## HfZrSe4, two-dimensional crystal, +2.4% in-plane biaxial strain
HSE06@PBE results
ionization potential (IP): 6.15 eV